{"formula": "V-Co compound V₁₁Co", "sg": "Immm", "xc": "MEAM (force field)", "lowest optical phonon at the zone centre (negative if imaginary) [cm⁻¹]": 112.7}
{"formula": "wurtzite InAs", "case": "Cu atom occupying an In lattice site (Cu_In), 1-in-18 replacement", "xc": "optB88-vdW", "remark": "doubtful: it includes the strain energy of another functional's geometry", "substitution energy [eV]": 1.46}
{"formula": "2H-NbTe₂", "measured": "NbTe2 (hexagonal): density = 7.6 g/cm³ (298 K)", "xc": "r2SCAN+D3(BJ)", "lattice constant a [Å]": 3.692, "lattice constant c [Å]": 13.49, "density [g/cm³]": 7.260, "mean distance to the nearest neighbour [Å]": 2.795, "mean spacing of the layers [Å]": 6.745}
{"formula": "Li₄Ca₃Si₂N₆", "sg": "C2/m", "case": "neutral Ca vacancy (V_Ca) (12-fold site), 30-atom supercell", "xc": "HSE06", "calculated widest gap near the Fermi level [eV]": 2.704, "net spin moment of the cell [μB]": 2, "largest spin moment on one atom [μB]": 0.235}
{"formula": "francium silver antimonide Fr₃Ag₃Sb₂", "sg": "R3̄m", "xc": "r2SCAN", "lattice constant a [Å]": 6.829, "lattice constant c [Å]": 23.42}
{"formula": "manganese nitride MnN", "sg": "Fm3̄m", "case": "Se atom occupying a N lattice site (Se_N), 1-in-16 replacement", "xc": "PBEsol", "remark": "not the ground state", "density of states within about 0.4 eV of the Fermi level [states/eV per atom]": 0.678, "spin polarisation near the Fermi level [%]": -2.81, "net spin moment of the cell [μB]": 42.55, "largest spin moment on one atom [μB]": 2.648}
{"formula": "ScTeS", "sg": "Cmcm", "case": "neutral Sc vacancy (V_Sc), 36-atom supercell", "xc": "HSE06", "density of states within about 0.4 eV of the Fermi level [states/eV per atom]": 0.154}
{"formula": "Y2Sc4InN7", "sg": "C2/m", "case": "neutral Y vacancy, 42-atom cell", "xc": "WC", "calculated widest gap near the Fermi level [eV]": 0.957, "calculated gap between filled and empty levels [eV]": 0.000}
{"formula": "TiPtS₃Se", "sg": "Cm", "xc": "r2SCAN+D3(BJ)-ATM", "volume [Å³/atom]": 20.0}
{"formula": "PbSn₂Se₂Te", "sg": "P3m1", "case": "(112̄0) surface, 4.3-Å-thick slab", "xc": "HSE06", "calculated band gap [eV]": 1.69}
{"formula": "Hf3Zn3N", "sg": "Fd-3m", "case": "Fe substituting for Zn (6-fold site), 1 in 12", "xc": "SevenNet-0 (machine-learned potential)", "substitution energy [eV]": 0.47}
{"formula": "Ba-Pt-Ga compound Ba₂Pt₅Ga₄", "sg": "Fmmm", "xc": "PBEsol", "density of states within about 0.4 eV of the Fermi level [states/eV per atom]": 0.374}
{"formula": "RuPd₅GeSi₂", "sg": "Amm2", "case": "(110) surface, 5.2-Å-thick slab", "xc": "PBEsol", "surface energy [J/m2]": 1.77}
{"formula": "NbPt6Ni2", "case": "(100) film, about 11 Å thick (on the ordered crystal's own axes), with Au for the outermost Pt", "xc": "MS-B86bl", "work function [eV]": 4.76}
{"formula": "Sc-In-Al compound ScInAl", "case": "(11-20) film, thickness: approx. 14 Å", "xc": "HISS", "calculated band gap [eV]": 0.00}
{"formula": "ordered Y₃As₀.₅Sb₁.₅Bi", "sg": "C2", "xc": "SevenNet-l3i5 (machine-learned potential)", "formation energy [eV/atom]": -1.12}
{"formula": "LaIr2GeP", "sg": "P4/nmm", "case": "(100) surface, 4.1 Å film", "xc": "MS0", "work function [eV]": 3.86}
{"formula": "Ca-Ni-Ga compound CaNi₂Ga", "sg": "C2/m", "case": "Na atom occupying a Ca lattice site (Na_Ca) (20-fold site), 1-in-9 replacement", "xc": "PBEsol", "density of states within about 0.4 eV of the Fermi level [states/eV per atom]": 0.519}
{"formula": "Mg-Ir-Zn compound Mg₃IrZn₈", "sg": "P3m1", "case": "Ag atom occupying a Mg lattice site (Ag_Mg) (next to 4 Mg and 12 Zn), 1-in-9 replacement", "xc": "MS-B86bl", "density of states within about 0.4 eV of the Fermi level [states/eV per atom]": 0.239}
{"formula": "Y-Ag-Al compound Y₂AgAl₈", "sg": "P4/mmm", "xc": "mBEEF", "density of states within about 0.4 eV of the Fermi level [states/eV per atom]": 0.324}
{"formula": "cesium manganese bromide Cs₂MnBr₆", "case": "(111) film, thickness t ≈ 12 Å (ordered-cell indices), K substitution at the outermost Cs sites", "xc": "r2SCAN", "ionization energy [eV]": 6.54}
{"formula": "ordered ZnS₀.₂₅Se₀.₇₅", "sg": "Cm", "case": "neutral Zn vacancy (V_Zn) (site 2 of 4), 32-atom supercell, referenced to the pure elements", "xc": "PBEsol", "formation energy [eV]": 3.33}
{"formula": "Sr₃AsBi", "sg": "Pmmn", "xc": "PET-MAD-S 1.6 (machine-learned potential)", "bulk modulus [GPa]": 32}
{"formula": "Ag₂SiSe₃", "sg": "P2₁/c", "case": "(010) surface, 6.9-Å-thick slab", "xc": "HISS+SOC", "ionization energy [eV]": 6.32}